Task: estimate the MACE-MPA-0 (machine-learned potential) result for rhombohedral SrMgCuZn in R3m.
Answer: formation energy -0.13 eV per atom

Task: estimate the r²SCAN result for rhombohedral Al3NO3 in R-3m.
Answer: formation energy -2.77 eV per atom

Q: What does GGA-PBEsol give for orthorhombic Hf2V2CN2 in Imm2?
A: The formation energy is -1.06 eV per atom.

Task: estimate the PET-OMat-S (machine-learned potential) result for tetragonal Mo2RhNi in P4/mmm.
Answer: formation energy -0.08 eV per atom

Q: What does PET-MAD-S 1.6 (machine-learned potential) give for tetragonal HfTi2In in P4/mmm?
A: The formation energy is -0.16 eV per atom.

Task: estimate the HSE06 result for LaRh2Zn4 in I4/mmm.
Answer: formation energy -0.46 eV per atom

Q: What does SevenNet-l3i5 (machine-learned potential) give for rhombohedral LaAgSeTe in R-3m?
A: The formation energy is -1.22 eV per atom.

Q: What does revTPSS give for PtCuAl4 in R-3m?
A: The formation energy is -0.44 eV per atom.

Task: estimate the r²SCAN result for Ga3BP4 in P-4m2.
Answer: formation energy -0.34 eV per atom

Task: estimate the GGA-PBEsol result for orthorhombic P2S2Se in Immm.
Answer: formation energy 0.03 eV per atom

Task: estimate the SCAN result for monoclinic W2SeS2Te in Cm (remark: doubtful: it includes the strain energy of another functional's geometry).
Answer: formation energy -0.53 eV per atom

Q: What does LDA give for rhombohedral Pb4SSeTe2 in R-3m?
A: The formation energy is -0.45 eV per atom.

Task: estimate the HSE06 result for tetragonal K5AuO2Se in P4/mmm.
Answer: formation energy -1.09 eV per atom

Task: estimate the MS-B86bl result for monoclinic Ba2SrCdS4 in P2/m.
Answer: formation energy -1.67 eV per atom

Q: What does HSE06 give for cubic BaLaSc2O6 in Fm-3m?
A: The formation energy is -3.10 eV per atom.

Q: What does rSCAN give for rhombohedral ScGaSb2Te6 in R3m (remark: doubtful: it includes the strain energy of another functional's geometry)?
A: The formation energy is -0.44 eV per atom.